Simulation summary

At the transition-state theory on rev-vdW-DF2//r2SCAN+rVV10 (no better than guessing on published processes) level, the initial uptake of (cyclopentadienyl)indium after the inhibitor (dimethylamino)trimethylsilane (100 Pa; a layer with a one-molecule gap in each cell wherever it stays) on clean TiN(100) versus amorphous SiO2 with a surface OH density of 4.1 per nm² (precursor at 10 Pa) (remark: this method missed its lab check on sticking probabilities; first steps on ideal surfaces, not a film's selectivity; one patch of a glass that a learned potential made; the limits are for a further step that takes 1 s or no time; the reference surface relaxed to a lower form; the slab has a lower form; this approach missed its lab check on selectivity; uptake on SiO2 may be too high; uptake on TiN(100) may be too low) shows a lower bound of log10 of the TiN(100)-to-SiO2 uptake-rate ratio at 150 °C of 1.4, a lower bound of log10 of the TiN(100)-to-SiO2 uptake-rate ratio at 250 °C of -1.3, an upper-bound log10 uptake-rate ratio TiN(100)/SiO2 at 150 °C of 4.8 and an upper-bound log10 uptake-rate ratio TiN(100)/SiO2 at 250 °C of 3.8.